DFT results

At the r2SCAN meta-GGA level, MgAg$_{6}$Ga$_{5}$ (C2/m) shows a states at the Fermi level per eV per atom of its element (Ag 4d) of 0.061, a states at the Fermi level per eV per atom of its element (Ga 4s) of 0.13 and a states at the Fermi level per eV per atom of its element (Ga 4p) of 0.38.